Within rev-vdW-DF2, CH3CHCH2N(CH3)CH3(a) → CH3CHCHN(CH3)CH3(a) + H(a) on NiSi(111)-Ni/Si (remark: this method missed its lab check; the barrier may be too low, as DFT didn't follow the whole path) is found to have an activation barrier relative to the adsorbed reactant of 1.26 eV.
Within rev-vdW-DF2, the Cl-transfer step from adsorbed CoCl2 to the Co(0001) surface, CoCl2* → CoCl* + Cl* (remark: this method missed its lab check; it probably has a faster way to split) is found to have an activation barrier relative to the adsorbed reactant of 0.23 eV and a saddle-point energy with respect to the gaseous reactant of -3.15 eV.
the reaction RuCl(CO)* → Ru(CO)* + Cl* on Ru(0001) was studied in r2SCAN+rVV10//rev-vdW-DF2 (remark: the same calculation in rev-vdW-DF2 missed its lab check), where its activation barrier relative to the adsorbed reactant equals 0.36 eV.
cyclo[CH(SiCl3)CHCHCHCH]* → cyclo[CH(SiCl2)CHCHCHCH]* + Cl* on Si-terminated C54-TiSi2(111) was studied in optB88-vdW//rev-vdW-DF2 (remark: the same calculation in rev-vdW-DF2 missed its lab check), where its activation barrier relative to the adsorbed reactant equals 1.02 eV and its saddle-point energy with respect to the gaseous reactant equals 0.12 eV.